First-principles data

According to PBE+D4, InGa2AlO6 (Cm, No. 8) has a me* of 0.23 m_e.
As measured, unstrained CrN (B1, Fm-3m) has a density of 6.1 g/cm³ (X-ray density). As measured, unstrained CrN (Fm-3m) has a = 4.14 Å (X-ray diffraction). According to GGA-PBE, rock-salt CrN (Fm-3m, No. 225) (uniaxial strain ∥ [111]: -3%) (remark: not the ground state) has an a of 4.132 Å, a mass density of 6.222 g/cc, an average nearest-neighbor distance ⟨dNN⟩ of 2.066 Å, a smallest first-neighbour distance of nitrogen of 2.066 Å, a largest N–ligand distance in the first coordination shell of 2.066 Å and a mean strain normal to the load axis of 0.765 %.
According to GGA-PBE, SnHfSiO6 (P2, No. 3) (under biaxial strain of -2% in the (001) plane) has an a of 5.522 Å, a cell parameter along the b axis of 6.229 Å, a c lattice constant of 5.829 Å, a mass density of 3.880 g/cc, an average nearest-neighbor distance ⟨dNN⟩ of 1.766 Å and a smallest first-neighbour distance of hafnium of 1.936 Å.
According to GGA-PBE, LaAl3O6 (P3m1, No. 156) (remark: doubtful) has a harmonic mean of the directional hole effective masses of 5.064 m_e.
At the r²SCAN level, Sn2S3Se (Ima2, No. 46) (under biaxial strain of -1% in the (001) plane) shows a calculated energy band gap of 1.0 eV.
According to r²SCAN, Ta2NbSi6 (C222, No. 21) (under biaxial strain of -3% in the (001) plane) has an a of 4.642 Å, a cell parameter along the b axis of 8.041 Å, a c lattice constant of 6.643 Å, a mass density of 8.349 g/cc, an average nearest-neighbor distance ⟨dNN⟩ of 2.570 Å and a smallest first-neighbour distance of tantalum of 2.600 Å.
At the LDA level, MnRu2Al (I4/mmm, No. 139) shows a magnetization M of 0.0 μB per atom.
At the PBE+D3(BJ) level, CdI2-type HfS2 (+3% biaxial strain parallel to (0001), zero out-of-plane strain) shows an average nearest-neighbor distance ⟨dNN⟩ of 2.566 Å, a smallest first-neighbour distance of sulfur of 2.566 Å and a largest S–ligand distance in the first coordination shell of 2.566 Å.
At the vdW-DF-C09 level, BaSc2SnO6 (R32) shows a me* of 0.39 m_e.
According to GGA-PBEsol, Sr2TiSnO6 (P4/mmm, No. 123) (at 6 gigapascals) has an atomic volume of 12 Å^3/atom.
At the GGA-PBE level, LiGaOTe (P3m1, No. 156) shows an atomic volume of 18 Å^3/atom.
At the GGA-PBE level, a 2D form of TiSSe shows a WF of 5.5 eV.